DFT results

Compound; System; Functional; Remark; Result
SrSnO3 (perovskite); -2% biaxially strained (001) film, P21/m structure, pseudo-cubic axes a ≤ b, single-domain fixed-strain response at 0 K; DFT-PBEsol; not checked against measurements; "permittivity between fields of ±1 MV/cm (normal to the film) 18.1; polarization induced by 1 MV/cm (normal to the film) 1.52 μC/cm²; energy density stored at 1 MV/cm (normal to the film) 0.76 J/cm³"
the aqueous oxidation of the Si-H bond of Si(OH)-H on an edge of a ten-atom cage cut from silicon and capped with H, as on a (100) face (a cluster model of silicon) by HO2⁻; 3 further explicit waters, etchant at 1 mol/L, multistep oxidation; ωB97M-V/C-PCM//B3LYP-D4; "this method missed its lab check; probably too high, as this functional overestimates saddles with a long O-O bond"; "Gibbs energy barrier at 25 °C (largest rise from the reactants or any minimum reached first) 61.2 kJ/mol; log10 of the Eyring rate per bond in s⁻¹ (25 °C, 1 mol/L of etchant) 2.1"
m-zirconia; C(i) defect, charge -1, spin 1/2, about C1 symmetry, nucleus: O with 3 Zr at 2.06 to 2.10 Å, 3.58 Å from the atom with the most spin; DFT-HSE06; this charge is never the stable one; net p spin on the atom (in its PAW sphere) 0.013 electrons
gaseous BMe(OEt); name: ethoxo(methyl)boron; ωB97X-D3(BJ); -; "B-C distance (center to ligand) 1.569 Å; B-O distance 1.336 Å; C-B-O angle 124 degrees"
amorphous In-Ga-Zn oxide (In:Ga:Zn = 3:1:1); "Ga atom (with a share of the trapped electrons; neighbours O at 1.85, 1.86 and 1.90 Å; nearest metal Ga at 2.34 Å; 5.69 Å from the defect) at interstitial H (charge -1; as a hydroxyl; nearest metals Ga at 2.5 Å, In at 2.7 Å, In at 3.0 Å, In at 3.0 Å and In at 3.3 Å)"; DFT-r2SCAN; "such values missed their lab check; a learned potential made the glass; it may ionize in a larger cell; metals trap two of the electrons, and in HSE06 such forms are almost never as stable as charge +1; includes a lasting rearrangement of the glass; the sign means little, as η is near 1"; "quadrupole coupling C_Q of ⁷¹Ga -11.9 MHz; field-gradient asymmetry η 0.93"
antipolar ZrO2 (orthorhombic, Pbca, No. 61) with cation-site occupancies of 12.5% La and 6.25% Ti and a compensating O-site vacancy fraction of 3.12%; fully relaxed Zr26La4Ti2O62 supercell, one special quasi-random structure; r²SCAN+rVV10; -; "effective coordination number of O 3.2; mean bond length of O 2.135 Å"
N2H4(ads) on NH-precovered Mo(110) with a NH areal density of 12.5 × 10^14 cm⁻²; surface cell area 1.12 nm²; r²SCAN+rVV10//rev-vdW-DF2; the same calculation in rev-vdW-DF2 missed its lab check on clean surfaces; "adsorption energy (negative if bound) -0.88 eV; change in adsorption energy from the clean surface (positive if weaker) 1.00 eV"
gaseous IrF3(NH2)⁺; triplet, cation of: amidotrifluoroiridium; PBE0-D3(BJ)//ωB97X-D3(BJ); a ground state's spin is unsure; electronic energy of the singlet relative to the triplet 0.16 eV
aqueous cleavage of the Si-N bond of SiF2-NH in the ring SiF2NH(SiH2NH)2 (a cluster model of silicon nitride) by water; model with 3 extra explicit waters, reacting associatively in pure water; ωB97M-V/SMD//B3LYP-D4; this method missed its lab check; "electronic energy of the third intermediate relative to the separated reactants (adduct) -59.2 kJ/mol; electronic energy of the fourth transition state relative to the separated reactants (Si-N breaks) -51.8 kJ/mol; electronic energy of the product complex relative to the separated reactants -110.4 kJ/mol"
hydroxyl-terminated α-Al2O3(0001) (15.3 μ-OH/nm²); "band of the bend of OH bonded to two Al (the 3rd highest in wavenumber of 3 such; one mode per cell) at the reacting site after the step O-H* + MoF6 → O-MoF5* + HF, cell area 1.4 nm²"; DFT-PBEsol; "such values missed their lab check in r2SCAN+rVV10; the product may have lower forms"; harmonic wavenumber 786 cm-1
surface reaction MoBr4(ads) + SiH3(ads) → MoBr3(ads) + SiH3Br(ads) on Si-terminated Mo3Si(110); -; harmonic transition-state theory on optB88-vdW//rev-vdW-DF2; "the same calculation in rev-vdW-DF2 missed its lab check on barriers; only an estimate, as no saddle converged"; "log10 of the forward rate constant in s⁻¹ (200 °C, per site at unit coverages) 3.6; log10 of the forward rate constant in s⁻¹ (300 °C, per site at unit coverages) 5.3; log10 of the forward rate constant in s⁻¹ (400 °C, per site at unit coverages) 6.5; log10 of the backward rate constant in s⁻¹ (300 °C, per site at unit coverages) 0.8"
*Rh(CH2CHCH2)2 + *H → *Rh(CH2CHCH2) + *CH3CHCH2 on Rh(211); -; r²SCAN+rVV10//rev-vdW-DF2; "this method puts whole depositions too far uphill; the slab's lower magnetic state isn't used"; reaction energy (each species adsorbed separately) -0.04 eV